Computed values

According to LAK ΔSCF on r2SCAN geometries, the nearest metal to an H on metal at an O vacancy holding two H (charge +2) in amorphous In2O3 (remark: not checked against measurements; a learned potential made the glass; without the cell's charged background, about 0.2 eV higher per unit of positive charge) has an avg. ΔBE(In 3d) (7 In sites, vs. mean In BE of the defect-free film) of 0.36 eV, a minimum In 3d core-level binding-energy shift over 7 In sites (relative to the In mean in the defect-free film) of 0.05 eV and an In 3d BE shift vs. the defect-free film's In mean (highest of 7 sites occupied by In) of 0.67 eV.
According to r2SCAN with half a core hole, an O atom (of a hydroxyl; neighbours Ga at 1.94 Å (which has 5 O), Ga at 2.02 Å (5 O); H at 0.974 Å; 0.97 Å from the defect) at interstitial H (charge +1; as a hydroxyl; nearest metals Ga at 2.4 Å, Ga at 2.5 Å, Ga at 2.9 Å, In at 3.0 Å and Ga at 3.1 Å) in amorphous indium gallium oxide with an atomic In:Ga ratio of 1:5 (remark: such values missed their lab check; a learned potential made the glass; includes a lasting rearrangement of the glass) has an O K-edge absorption onset shift relative to the same atom without the defect of 2.41 eV and a centre-of-gravity shift of the O K-edge absorption spectrum with respect to the same atom in the defect-free cell of 1.49 eV.
At the HSE06 on r2SCAN+rVV10 geometries level, Pca2₁ Hf0.5Zr0.5O2 with 6.25% Sn on the cation sites ((111) film, biaxial strain ε = 0%, one Hf15Zr15Sn2O64 quasirandom cell, lowest-lying unconstrained +P to −P path found, 32 f.u.) shows a theoretical VBM–CBM gap (at the transition state) of 5.65 eV.
According to r2SCAN+rVV10, the etch step (*Si)3SiBr + H2O(g) + H2O(g) → (*Si)3Si(OH) + HBr(g) + H2O(g) (H2O replacing Br, with a second H2O as the proton's relay) on slab of Si(111) whose top-layer atoms are each capped with one Br (A_cell = 1.15 nm²) (remark: its k-points omit Γ, so the gap may be too wide) has a position of the slab's highest filled level prior to reaction, with the vacuum level set to zero of -5.68 eV, a LUMO level of the slab before the etch step (E_vac = 0) of -4.40 eV, a position of the slab's highest occupied electronic level after the step and loss of any gaseous product (vacuum level set to zero) of -5.65 eV and a lowest unoccupied energy level of the slab relative to vacuum after the reaction step and removal of any gaseous product of -4.35 eV.
At the rev-vdW-DF2 level, Sc(MeCp)3 adsorbed on Al/Sc-terminated Al3Sc(111) precovered with 15.3 Al per nm² (2.03 nm² cell) (remark: this method missed its lab check on clean surfaces; the surface itself rearranges) shows an E_ads (negative if bound) of -1.44 eV and a shift in adsorption energy vs. the clean surface (positive if weaker) of 0.19 eV.
At the HSE06 level, a gallium–carbon defect pair (Ga(Ge)–C(Ge)) in germanium (lowest-energy configuration for each charge state) shows a relaxation volume for q = -1, EF at the VBM of -27.5 Å³, a relaxation volume (charge state -1, electron reservoir at the CBM) of -35.6 Å³, a biaxial strain coefficient of the formation energy ((001) plane, tensile strain positive) in charge state -1, Fermi energy at the valence-band maximum of 162 meV/%, a minimum ∂E_form/∂ε over orientations, uniaxial tension along [110] with lateral relaxation, charge state -1, Fermi level at Ev of 77 meV/% and a maximum strain derivative of the defect formation energy over orientations, uniaxial tension along [110], charge state -1, Fermi level at the VBM of 81 meV/%.
According to r²SCAN, Na on Si's site in Ni2Si (Pnma) has a QTAIM atomic charge q(Na) of 0.73 e, a magnetic moment on the Na atom of 0 μ_B, a trace of the relaxation volume tensor of 5.6 Å³, a d_min(Na-Ni) of 2.43 Å and a d_min(Na-Si) of 3.01 Å.
According to rev-vdW-DF2, a subsurface H interstitial in RuAl(110) (Al/Ru termination) (8 H adatoms per cell (10.5 nm⁻²), the most weakly bound one moved to its preferred subsurface site no deeper than 2.15 Å while the rest remain adsorbed) (remark: this method missed its lab check on pure metals) has an energy difference ΔE with respect to H at the surface adsorption site of 0.94 eV.